* Na2LiWO3H3 (R3): DFT-HSE06 energy of formation -1.23 eV per atom